DFT results

amorphous Mo77Si23
functional: r²SCAN
remark: a learned potential made the glass; this method failed its lab check
κ_total at 300 K: 6.04 W/(m·K)
thermal conductivity (electronic, 300 K): 5.33 W/(m·K)
lattice thermal conductivity at 300 K: 0.71 W/(m·K)

amorphous Fe74Al13B13
functional: r²SCAN
remark: a learned potential made the glass
harmonic c_V at 100 K: 0.240 kJ/(kg K)
harmonic c_V at 150 K: 0.346 kJ/(kg K)
harmonic c_V at 200 K: 0.408 kJ/(kg K)
harmonic c_V at 250 K: 0.446 kJ/(kg K)
harmonic c_V at 300 K: 0.471 kJ/(kg K)
harmonic c_V at 400 K: 0.498 kJ/(kg K)

amorphous Te89Sn11
functional: r2SCAN+rVV10
remark: a learned potential made the glass; this method failed its lab check; its conductivities tend to be low
Allen–Feldman thermal conductivity κ_AF at T = 600 K: 0.161 W/(m·K)

amorphous HfO2-doped La2O3 (14.8 mol% HfO2)
functional: r2SCAN+rVV10
remark: a learned potential made the glass
minimum thermal conductivity κ_min at 300 K from the Cahill model: 0.68 W/(m·K)
high-temperature amorphous limit of thermal conductivity (Cahill–Pohl): 0.73 W/(m·K)
longitudinal speed of sound: 4.37 km/s
transverse elastic wave velocity: 2.14 km/s

amorphous B46Si31Zr23 oxide
functional: r²SCAN
remark: a learned potential made the glass
static relative permittivity: 6.422

amorphous Zr2Al2O7, Cl on O's site, mean over sites
functional: HSE06
remark: this method failed its lab check; a learned potential made the glass; only 1 of 6 sites gave a value
Anderson effective correlation energy U for the 0 charge state: 0.24 eV

amorphous Si0.76N0.24 (mass density 2.463 g cm⁻³)
functional: r2SCAN+rVV10
remark: a learned potential made the glass
harmonic c_V at 500 K: 0.875 kJ/(kg K)
harmonic c_V at 600 K: 0.911 kJ/(kg K)

amorphous In0.1429Ga0.1429Zn0.1429O0.5714, Pb substitutional on Ga
functional: HSE06
remark: this method missed its lab check; a learned potential made the glass; often inside a band
σ of the vertical level E − E_V over sites, q = 0 → -1: 0.23 eV